First-principles data

Q: What does r2SCAN ΔSCF on r2SCAN+rVV10 geometries give for a Ta atom (bonded to 5 Cl, and to Ge of the surface) of intact adsorbed TaCl5 on pristine Si0.5Ge0.5(100) with buckled dimers in a p(2×2) arrangement (surface coverage 0.82 nm⁻²) (remark: not checked against measurements; one random arrangement of the alloy; partly dissociated, with a bond stretched by over 18%; less sure for a transition metal in a compound)?
A: The Ta 4f7/2 XPS shift due to initial-state effects, relative to Ta with 5 bonded Cl neighbors in TaCl5 vapor is -0.40 eV.